Simulation summary

With LDA on PBEsol geometries, we obtain for non-crystalline Ni54Al36C10 (amorphized by a melt-quench cycle) (remark: some light atoms bonded to each other; not fully relaxed; a learned potential made the glass) a total DOS per atom at the Fermi energy of 0.41 states/(eV atom).
Calculations on randomly placed Ni atoms on Al sites in Al3Sc in Pm-3m (2.9 per 100 lattice sites, or 4% of the Al sites) with DFT (PBEsol) yield a g(EF), electronic density of states per atom at the Fermi level of 0.33 states/(eV atom).
With LDA on PBEsol geometries, we obtain for tungsten atoms randomly occupying aluminum lattice sites in NiAl in Pm-3m (concentration 12% on the aluminum sublattice, 6.1 per 100 sites overall) a g(EF), electronic density of states per atom at the Fermi level of 0.47 states/(eV atom).
With DFT (PBEsol), we obtain for non-crystalline Mo60Si15O25 (amorphized by a melt-quench cycle) (remark: a learned potential made the glass) a total DOS per atom at the Fermi energy of 0.53 states/(eV atom).